Calculated properties

Calculations on PbUSiO6·H2O (P21/c) with r2SCAN yield a ΔE(VB1–VB2) of 0.00 eV. Calculations on LiCePO (#129) with r2SCAN yield a ΔE(VB1–VB2) of 0.00 eV. Calculations on C6H18F4GeP2 (#14) with r2SCAN+rVV10 yield a ΔE(VB1–VB2) of 0.00 eV. Calculations on NbO2F (#38) with r2SCAN yield a ΔE(VB1–VB2) of 0.38 eV.